r2SCAN+rVV10 with independent particles and HSE06's gap, where absorption reaches 1 per μm gives RbBaTiNbO6 (P4mm) (remark: by direct transitions alone, 1.42 eV above the indirect gap) a photon energy at α = 1 × 10⁴ cm⁻¹ of 3.55 eV.

r2SCAN+U with independent particles and r2SCAN+U's gap, where absorption reaches 1 per μm predicts that TiV2O4 (Pnma) has a photon energy at α = 1 × 10⁴ cm⁻¹ of 1.59 eV.